Calculated properties

α-Al2O3 (R-3c), Cr on Al's site, neutral, 3 unpaired electrons; HSE; separation between the chromium atom and each of its 3 nearest oxygen atoms: 1.93 Å; force constant k of the Cr–O stretch (3 nearest O atoms): 8.7 eV/Å²; distance from Cr to each of its 4th through 6th closest O neighbors: 1.98 Å; radial spring constant between chromium and the 4th to 6th closest oxygen atoms: 5.8 eV/Å²